| formula | symmetry | case | theory | remark | result |
|---|---|---|---|---|---|
| FrBa2Nb3O10 | P4/mmm, tetragonal | - | DFT-r2SCAN | has imaginary modes | most negative phonon frequency -48 cm⁻¹; ω_max 949 cm⁻¹ |
| BaMg5Sb4 | P-3m1, trigonal | at 300 K | r2SCAN+rVV10 | - | median mean free path of heat-carrying phonons 7.2 nm; median v_g of heat-carrying phonons 1.8 km/s; median relaxation time τ of the heat carriers 4.4 ps |